First-principles data

## tetragonal GaRh2CaSi(100) surface in P4/nmm, 6.2 Å thick
HISS results
computed band gap: 0.00 eV

## La2RhIn8 in Cmmm, Sn substituting for In (site 1 of 3), 1 in 24
r²SCAN results
substitution energy: -0.07 eV

## monoclinic Rb5H3Cl2(010) surface in C2/m, 8.7 Å thick
HSE results
remark: doubtful: the cells may differ in a second way, such as a distortion that only some of them made, so their differences needn't come from the stated change
ionization potential: 4.24 eV

## orthorhombic Ni2CaO5 in Pmmn
GGA-PBEsol results
remark: doubtful
lowest optical phonon at the zone centre (negative if imaginary): 69.99 cm⁻¹

## rhombohedral Mo2VTaO11 in R3m
r²SCAN+D3(BJ) results
mean electron effective mass: 0.84 electron masses

## Ba2Mg3AlGe4 in P-4m2
r²SCAN results
density of states within about 0.4 eV of the Fermi level: 0.158 states/eV per atom

## monoclinic Ni3TiSi8 in C2/m, arsenic-on-silicon substitution (site 2 of 4), on 1 of 24 sublattice sites
r²SCAN+SOC results
remark: doubtful: it includes the strain energy of another functional's geometry
substitution energy: 0.89 eV

## monoclinic Sn2Pt3SeS9 in Cm
r²SCAN results
computed band gap: 1.20 eV

## hexagonal Rh6CaGe3Sb in P-6m2, neutral boron interstitial defect, supercell size: 33 atoms
r²SCAN results
largest shift of a host atom: 0.330 Å

## Sc2RuAl3 in P63/mmc
MACE-MPA-0 (machine-learned potential) results
formation energy: -0.65 eV per atom

## monoclinic Sn2GeCl8 in P21/c
HSE results
hole mass (harmonic mean over directions): 1.000 m_e

## trigonal NbS in P-3m1, lead-on-niobium substitution, on 1 of 18 sublattice sites
rMS-RPBEl results
density of states within about 0.4 eV of the Fermi level: 0.565 states/eV per atom

## trigonal GaHgTeI in P3m1, isolated sheet, 3-layer slab
r²SCAN+rVV10 results
remark: doubtful
ionization potential: 4.29 eV

## 4H-SnS2, arsenic-on-tin substitution, on 1 of 8 sublattice sites
HSE results
computed gap between filled and empty levels: 0.000 eV

## cubic GaNiRuMn in F-43m
GGA-PBEsol results
net magnetic moment: 0.99 μB per atom

## rhombohedral CdS(11-20) surface in R3m, 8.2 Å thick
HSEsol results
remark: doubtful: it includes the strain energy of another functional's geometry
surface energy: 0.43 J/m²

## orthorhombic Ga2MnSbO8 in Cmmm, neutral gallium vacancy defect, supercell size: 24 atoms
r²SCAN results
mean outward shift of the defect site's first shell of neighbours: 0.100 Å
largest shift of a host atom: 0.222 Å

## Sr2ZnAl3 in Cm, (010) surface, 9.4 Å film
HSE results
remark: doubtful: it includes the strain energy of another functional's geometry
surface energy: 0.92 J/m²

## monoclinic Al2HgZn3Ba2Ge2 in C2
r²SCAN results
computed band gap: 0.00 eV

## tetragonal Sn4CdTe5(100) surface in I4/m, 14.8 Å thick
MS1 results
density of states within about 0.2 eV of the Fermi level: 0.104 states/eV per atom

## orthorhombic NbMo2TiTe8 in Pmm2
HSE results
remark: doubtful: it includes the strain energy of another functional's geometry
formation energy: -0.44 eV per atom

## hexagonal CoRu2(11-20) surface in P-6m2, 7.9 Å thick
HSE results
computed band gap: 0.00 eV

## hexagonal Ga3Cu3Rh(0001) surface in P63/m, 8.2 Å thick
r²SCAN results
density of states within about 0.2 eV of the Fermi level: 0.329 states/eV per atom

## trigonal Ni2H in P-3m1
GGA-PBEsol results
net magnetic moment: 0.09 μB per atom